First-principles data

When the bcc Mo(110) / 4 atomic planes of CsCl-type NiAl(110) / bcc Mo(110) junction (listed from the bottom up, matched at 6:4:6 surface cells, strained by up to 3.1%, each crystal's close-packed rows turned from the last one's by 16° then 16°) is calculated with r²SCAN (remark: this method missed its lab check; an idealized interface), the thermodynamic work of adhesion, upper molybdenum on NiAl is 3.71 J/m².